Simulation summary

| Crystal | Space group | System | Method | Result |
|---|---|---|---|---|
| Al3 N2 P1 | No. 156 | +3% shear, axes [0001] and [11-20] | HSE06 | D(E) averaged from about 0.4 eV below to about 0.4 eV above E<sub>F</sub> 0.021 states/eV per atom; strain-induced change in total energy 2.499 meV atom⁻¹; stress in shear 2.013 GPa |
| CuAg2SbTe4 | Cmmm | - | LDA | D(E) averaged from about 0.4 eV below to about 0.4 eV above E<sub>F</sub> 0.493 states/eV per atom; maximum phonon frequency at Γ (simulation cell) 142.6 cm-1 |
| Hf1 Ni2 Sc1 | No. 65 | - | r²SCAN | D(E) averaged from about 0.4 eV below to about 0.4 eV above E<sub>F</sub> 0.757 states/eV per atom; maximum phonon frequency at Γ (simulation cell) 238.2 cm-1 |
| Au1 Ba4 Cu3 | No. 187 | - | r²SCAN+SOC | D(E) averaged from about 0.4 eV below to about 0.4 eV above E<sub>F</sub> 0.755 states/eV per atom; mixing energy relative to BaCu and BaAu in the P63/mmc structure -21.64 meV atom⁻¹ |
| Ag1 Cu2 In1 Sn8 | No. 139 | - | optB86b-vdW | D(E) averaged from about 0.4 eV below to about 0.4 eV above E<sub>F</sub> 0.435 states/eV per atom |
| Sc5Nb2O12 | C2/m | -0.5% biaxial strain in the (100) plane | r²SCAN | D(E) averaged from about 0.4 eV below to about 0.4 eV above E<sub>F</sub> 0.060 states/eV per atom; strain-induced change in total energy 0.477 meV atom⁻¹; average of the two in-plane principal stresses (tension taken as positive) -1.358 GPa |
| Mg3Y6CuNi2 | Cmmm | - | GGA-PBEsol | D(E) averaged from about 0.4 eV below to about 0.4 eV above E<sub>F</sub> 0.803 states/eV per atom; maximum phonon frequency at Γ (simulation cell) 217.2 cm-1; mixing energy relative to MgY<sub>2</sub>Cu and MgY<sub>2</sub>Ni in the P4/mmm structure -3.403 meV atom⁻¹ |
| Ag1 Pd1 | No. 129 | superlattice with a 2 + 2 repeat | SG4 | D(E) averaged from about 0.4 eV below to about 0.4 eV above E<sub>F</sub> 0.780 states/eV per atom |